Calculated properties

| Formula | Case | Functional | Remark | C_Q (e²qQ/h) of ¹⁷O [MHz] |
|---|---|---|---|---|
| a-InGaZnO₄ at a low density of 5.24 g/cm³ | O atom (bonded to 1 In, 1 Ga and 1 Zn at 1.84 to 2.08 Å), defect-free, quenched sample 6 | r²SCAN with semicore states | such values missed their lab check; a learned potential made the glass | 4.89 |